Calculated properties

| crystal | method | remark | result |
|---|---|---|---|
| amorphous Al0.89Nb0.11O1.61 | r2SCAN | a learned potential made the glass | DC dielectric constant 10.177 |
| amorphous Si0.71O0.1H0.19 (mass density 2.207 g cm⁻³) | r2SCAN | a learned potential made the glass | DC dielectric constant 12.045 |
| amorphous Si0.15Sb0.3Se0.55 | r2SCAN | a learned potential made the glass | DC dielectric constant 15.416 |
| amorphous Ge0.29Sb0.31Te0.27Se0.13 | r2SCAN | a learned potential made the glass | DC dielectric constant 32.168 |
| amorphous Zn0.8Zr0.2O1.2 | r2SCAN | a learned potential made the glass | DC dielectric constant 15.575 |
| amorphous Ge22Te63Se15 | r2SCAN | a learned potential made the glass | DC dielectric constant 27.249 |
| amorphous Si0.7B0.18K0.12O1.73 | r2SCAN | a learned potential made the glass | DC dielectric constant 4.629 |
| amorphous Ge25Se50Te25 | r2SCAN+rVV10 | a learned potential made the glass | relative permittivity ε_r (static) 12.3 |
| amorphous Si–C–H (36 at.% Si, 43 at.% C and 21 at.% H, mass density 2.476 g cm⁻³) | r2SCAN | a learned potential made the glass | DC dielectric constant 9.186 |
| amorphous Ge0.05Si0.14Se0.81 | r2SCAN | a learned potential made the glass | DC dielectric constant 6.813 |
| amorphous Sn0.62Zn0.24Hf0.14O1.76 | r2SCAN | a learned potential made the glass | DC dielectric constant 16.862 |
| amorphous Ge0.28As0.26Sb0.15Se0.31 | r2SCAN | a learned potential made the glass | DC dielectric constant 20.152 |
| amorphous Ti0.5La0.28Ge0.13Ta0.09O1.905 | r2SCAN | a learned potential made the glass | DC dielectric constant 22.272 |
| amorphous Si0.79Mg0.15Al0.06O1.82 | r2SCAN | a learned potential made the glass | DC dielectric constant 4.869 |
| amorphous Ge0.28As0.1Se0.53S0.09 | r2SCAN | a learned potential made the glass | DC dielectric constant 9.665 |
| amorphous Sn0.47In0.32Al0.21O1.735 | r2SCAN | a learned potential made the glass | DC dielectric constant 13.336 |